Calculations on BiCuTiO4 in Pca21 with r2SCAN+rVV10 yield a V/N of 13.4 Å3/atom.
With r²SCAN, we obtain for Al$_{3}$C$_{2}$ in No. 12 a magnetic moment of 0.00 μB per atom.
Calculations on AlHfC in No. 51 with GGA-PBEsol yield a formation energy of -0.63 eV/atom.
With r²SCAN, we obtain for MgFeGa in Pbcm a largest local moment of 2.56 μ_B, a spontaneous magnetization of 0.00 T, a magnitude of the spin polarization at the Fermi level of 0.00 % and an energy gain of the FM state over the most stable alternative spin configuration of -59.1 meV per magnetic atom.
With derived from r2SCAN and from AFQMC on cohesion (with the RPA's size correction), we obtain for AlBO$_{3}$ in No. 15 an AFQMC cohesive energy per unit volume of 0.814 eV/Å³.
With r²SCAN, we obtain for a Ru$_{4}$Co$_{3}$KO$_{12}$(310) slab in No. 204 a specific surface energy of 1.56 J m-2.
Calculations on AcTlTe$_{2}$ in No. 225 with HSE06 with spin-orbit coupling yield an offset of the lowest direct bandgap above the fundamental bandgap (HSE06 hybrid functional with spin–orbit interaction) of 0.34 eV and a HSE06 energy gap without minus with spin-orbit interaction of 0.16 eV.
With vdW-DF3-opt2, we obtain for GeSbTe in P-3m1 a formation energy of -0.03 eV/atom.
Calculations on YC in No. 33 with r2SCAN+rVV10 (remark: the magnetic order is undecided) yield a largest local moment of 0.02 μ_B, a spontaneous magnetization of 0.01 T and a magnitude of the spin polarization at the Fermi level of 20 %.
Calculations on IrLaSi in No. 198 with the RPA on formation and cohesion (on r2SCAN's orbitals) yield a RPA energy of formation ΔE$_{f}$ of -0.92 eV/atom.
Calculations on Ti$_{5}$Sr$_{5}$O$_{13}$ in No. 2 with r2SCAN+U yield a bulk modulus K of 135 GPa.
With r²SCAN, we obtain for a Mg$_{2}$BaSb$_{2}$(01$\bar{1}$1) slab in No. 164 an ionisation energy of 3.90 eV.